Calculated properties

| crystal | symmetry | case | theory | enthalpy of formation [eV/atom] |
|---|---|---|---|---|
| NbReO6 | P-421m, tetragonal | spin-unpolarized | r2SCAN+rVV10 | -2.21 |